Simulation summary

When the reaction AlCl2* + F* → Al vacancy + AlFCl2(g) at a top Al atom (originally bonded to 4 F and 2 O) on AlOF in the amorphous phase (1.39 nm² cell of a rebuilt version of the surface) is calculated with ωB97M-V//r2SCAN+rVV10 (remark: not checked against measurements; a state may be metastable; one site of one small amorphous model), the energy required for desorption of the etch product is 5.25 eV.
When SrZn2 in Imma (r2SCAN-optimized geometry with lattice parameters a < c < b) is calculated with r²SCAN, the resistivity–mean free path product for transport along a, constant-λ approximation is 20.5 ×10⁻¹⁶ Ω m², the ρλ along the b axis at constant λ is 19.6 ×10⁻¹⁶ Ω m², the (ρ₀λ)_c, constant mean free path is 19.6 ×10⁻¹⁶ Ω m² and the ratio λ/⟨σ⟩ of mean free path to direction-averaged conductivity (constant λ) is 19.9 ×10⁻¹⁶ Ω m².